Calculated properties

PBE run on cesium iodide CsI3 in Pnma, no. 62, (001) surface, 10.1 Å thick film finished: E_vac − E_VBM = 5.91 eV
LDA run on hafnium oxide HfO2 in P21212, no. 18, (010) surface, 7.7 Å thick film finished: E_vac − E_VBM = 4.14 eV